Within rev-vdW-DF2, Ni in place of one Co atom 4.3 Å below the Co/Si-terminated CoSi(100) surface is found to have a height of Ni above the clean surface's top atoms of -4.35 Å, a displacement of Ni from the lattice site of 0.01 Å, a distance from Ni to the nearest Si of 2.35 Å, a distance from Ni to the nearest Co of 2.68 Å, a Bader charge of Ni of -0.41 e and a largest displacement of a host atom of 0.03 Å. Within PBE0-D3(BJ)//ωB97X-D3(BJ), Br⁻ formation from gaseous CrBr4 by electron-induced ion-pair dissociation, leaving CrBr3⁺ (remark: not checked against measurements; the double hybrid and the other functionals disagree; a ground state's spin is unsure) is found to have a thermochemical threshold energy at 0 K of 8.34 eV. Substitutional Si (Mo site) at the 1/2⟨111⟩ dislocation of edge character in Mo (molybdenum) (Im-3m) (1/2⟨111⟩(110) slip system, dislocation line along ⟨112⟩, one defect every 7.7 Å along the dislocation) was studied in RPBE on PBEsol geometries (remark: the same calculation in r2SCAN missed its lab check in other metals), where its binding energy to the dislocation (positive if they attract) equals 1.05 eV. Si-for-W substitution in amorphous W36Si14N50 (arithmetic mean over sites) was studied in PBEsol on r²SCAN geometries (remark: not checked against measurements; a learned potential made the glass; the glass settled further at some sites; some hops differ from the host atom's; sites were chosen for an easy hop of the host's atom), where its binding energy to a neighbouring W vacancy (positive if they attract) equals 0.45 eV. Within HSE06 on r²SCAN geometries, an In atom (neighbours O at 2.05, 2.12, 2.22 and 2.34 Å; nearest metal In at 3.24 Å; 3.77 Å from the defect) with the most spin in its sphere at an O vacancy holding one H (charge 0; as H on metal; the missing O was bonded to 3 In and 1 Zn; nearest metals Zn at 2.1 Å, In at 2.1 Å, In at 2.2 Å, In at 2.4 Å and In at 3.4 Å) in indium zinc oxide (amorphous, 5 In per 1 Zn) (remark: a learned potential made the glass; it may ionize in a larger cell; this form is never the stable one in HSE06) is found to have a net s spin on the atom (in its PAW sphere) of 0.156 electrons, a net p spin on the atom (in its PAW sphere) of 0.086 electrons and a net d spin on the atom (in its PAW sphere) of 0.002 electrons. Within DFT (r2SCAN), an O atom (bonded to 1 In and 3 Zn; 3.53 Å from the defect) at interstitial H (charge +1; as a hydroxyl; nearest metals Zn at 2.1 Å, Zn at 2.4 Å, In at 2.6 Å, In at 2.7 Å and Zn at 2.7 Å) in amorphous In-Zn oxide (In:Zn = 1:3) (remark: not checked against measurements; a learned potential made the glass; includes a lasting rearrangement of the glass; without the cell's charged background, about 0.2 eV higher per unit of positive charge; with the core hole its sign may differ) is found to have an initial-state O 1s binding-energy shift (relative to its element's mean in the defect-free film) of -0.06 eV and an initial-state O 1s binding-energy shift (relative to the same atom without the defect) of 0.16 eV. Within rev-vdW-DF2, the ALD surface step N2H4* + O* → NH2NH* + OH* on Ru(0001) with 5.9 nm⁻² of preadsorbed O (1.02 nm² of surface per periodic cell) (remark: this method missed its lab check on clean surfaces' barriers) is found to have a reverse activation barrier from the separately adsorbed products of 0.50 eV and an energy of the transition state less that on the clean surface, both relative to the gas of 0.37 eV. Within ωB97X-D3(BJ), the gas-phase addition Nb((CH3)3CN)(N(CH3)2)3 + H2 → NbH((CH3)3CNH)(N(CH3)2)3 is found to have a Hirshfeld charge on the Nb in the product of 0.76 e. the (50-54) twin boundary in WC-type TaN was studied in RPBE (remark: not checked against measurements; a lower structure may exist; the cut leaves faces that lie above the crystal's plain ones), where its work of separation equals 3.38 J/m². Within PBEsol on rescaled r²SCAN geometries, the Mg-O pair (Mg on Al's site and interstitial O) in Al (Fm-3m) (108-site supercell) (remark: not checked against measurements; takes r2SCAN's k-mesh correction, which is too large for this functional) is found to have a binding energy (of the most stable configuration found, positive if they attract) of 0.195 eV. Within HSE06-D3//r²SCAN+rVV10, Hf(NEtMe)4 adsorbed on bare monoclinic ZrO2(-111) (coverage 0.75 per nm², intact) (remark: not checked against measurements) is found to have an adsorption energy (negative if bound) of -3.95 eV. Within PBE0-D3(BJ), the gas-phase reaction cyclo[CH(CH2CH3)CH2CH2CH2CH2CH2] → cyclo[C(CHCH3)CH2CH2CH2CH2CH2] + H2 (remark: not checked against measurements) is found to have a reaction enthalpy at 298 K of 125.4 kJ/mol and a reaction entropy at 298 K and 1 bar of 126 J/(mol K). The reaction O-H* + SiMe3(OMe) → O-SiMe2(OMe)* + CH4 (first ligand exchange) on α-cristobalite SiO2(101) with 4.9 single silanols per nm² (1.63 nm² cell) was studied in rev-vdW-DF2//r²SCAN+rVV10 (remark: r2SCAN+rVV10 missed its lab check on barriers), where its activation barrier (from the adsorbed state) equals 1.91 eV, its transition-state energy (relative to the separated reactants) equals 1.16 eV and its reverse barrier (from the adsorbed products) equals 3.08 eV. one Cu atom on a free-standing octahedral (1T) HfSe2 monolayer missing one Se atom from the upper face and a nearest Se atom from the lower face was studied in r²SCAN+rVV10 (remark: not checked against measurements; the empty opening is metastable; leaving the opening costs more), where its barrier to pass through the sheet from where it lands equals 0.72 eV. Tetrakis(dimethylamido)hafnium adsorbed on a full inhibitor layer of butanal (bound by butanal → C4H7O* + H*; 3.8 per nm²) on bare C54-TiSi2(001) (1.57 nm² cell) was studied in transition-state theory on optB88-vdW//r²SCAN+rVV10 (remark: not checked against measurements; the inhibitors move aside, over an unknown barrier; the slab has a lower form; with estimated vibrations), where its Arrhenius activation energy of molecular desorption (250 °C) equals 1.18 eV, its log10 of the rate constant of molecular desorption in s⁻¹ (150 °C) equals 5.0, its log10 of the rate constant of molecular desorption in s⁻¹ (250 °C) equals 7.7 and its log10 of the rate constant of molecular desorption in s⁻¹ (350 °C) equals 9.5. Within B2GP-PLYP-D3(BJ)//ωB97X-D3(BJ), dissociative ionization of gaseous SiCl3(OAc) by electron impact to give SiCl3, rearranged OAc⁺ and 2 outgoing electrons (remark: not checked against measurements) is found to have a thermochemical threshold energy at 0 K of 12.56 eV. Within ωB97M-V/SMD//B3LYP-D4, the breaking of the Y-O bond in a cluster model of Y2O3, Y(OH)F(H2O)-OY(OH)2(H2O), on reaction with OH⁻ in the aqueous phase (3 additional explicit water molecules, 1 M etchant, hydrolysis) (remark: this method missed its lab check; includes the metal's uptake of water; the metal may hold too few waters; forms with a further bridge, which can be much lower, were left out) is found to have a Gibbs energy of the reactant complex relative to the separated reactants (25 °C) of -89.5 kJ/mol, a Gibbs energy of the transition state relative to the separated reactants (Y-O breaks, 25 °C) of -47.5 kJ/mol and a Gibbs energy of the product complex relative to the separated reactants (25 °C) of -49.0 kJ/mol. Within RPBE on r²SCAN geometries, Si_{i} diffusion in Al1 C1 Ti2 (P63/mmc) (remark: not checked against measurements) is found to have a migration barrier (within the (001) plane) of 0.24 eV, a upper bound on the migration barrier (in all three dimensions) of 6.09 eV and a solution energy at the highest saddle (against bulk Si) of 0.47 eV. Within PBEsol + Boltzmann transport with a constant mean free path, Ba1 Ge2 Li2 Mg2 (R-3m) (relaxed using the r2SCAN functional) (remark: the same calculation in r2SCAN missed its lab check) is found to have an apparent carrier density from the size of the mean Hall coefficient at 295 K of 0.501 ×10²² cm⁻³ and a Hall mobility at 295 K per nm of mean free path of 1.39 cm²/(V s). Within PBEsol (partly with r²SCAN force constants) + T-matrix and Boltzmann transport, P on the Al site in sapphire (aluminum oxide) (neutral charge state, defect density 1×10²⁰ cm⁻³) (remark: the same calculation in r2SCAN missed its lab check) is found to have a lattice thermal conductivity at 300 K (perpendicular to c) of 29.1 W/(m K) and a lattice thermal conductivity at 300 K (along c) of 28.3 W/(m K). one S atom filling a single Sc vacancy 0.2 Å beneath the Al/Sc-terminated (111) facet of Al3Sc (S displaced from the lattice site after relaxation) was studied in RPBE on rescaled rev-vdW-DF2 geometries (remark: the same calculation in rev-vdW-DF2 missed its lab check on pure metals), where its substitution energy (S taken from gaseous H2S minus H2, Sc returned to solid Sc) equals 1.00 eV and its segregation energy (from the like site 4.9 Å deep, negative if this site is favored) equals -1.77 eV. CdHfO3 crystallized in a perovskite lattice (relaxed to zero stress, R3c symmetry, referred to the pseudocubic cell with a ≤ b ≤ c) was studied in DFT (PBEsol) (remark: not checked against measurements), where its mean polar displacement of Hf along a equals 0.083 Å, its mean polar displacement of Hf along b equals 0.083 Å, its mean polar displacement of Hf along c equals 0.083 Å and its ionic polarization from formal charges equals 39.4 μC/cm². H_O (one H on an O site) in amorphous In-Ga-Zn oxide with In:Ga:Zn = 1:1:4 (q = -1, d(H–Ga) = 1.56 Å, d_min(H···O) = 2.71 Å) was studied in DFT (r2SCAN) (remark: a learned potential made the glass; this method's wavenumbers just missed their lab check), where its highest harmonic wavenumber of H equals 1895 cm-1 and its Bader charge of H equals -0.41 e. the surface reaction TiBr2* + H* ⟶ TiBr* + HBr* on the N/Ti-terminated TiN(100) slab was studied in harmonic transition-state theory on optB88-vdW//rev-vdW-DF2 (remark: the same calculation in rev-vdW-DF2 missed its lab check on barriers; freeing the products takes more than this barrier; probably too high; only an estimate, as no saddle converged; a reactant or product has no intact minimum), where its log10 of the forward rate constant in s⁻¹ (200 °C, per site at unit coverages) equals -14.2, its log10 of the forward rate constant in s⁻¹ (300 °C, per site at unit coverages) equals -9.2 and its log10 of the forward rate constant in s⁻¹ (400 °C, per site at unit coverages) equals -5.7.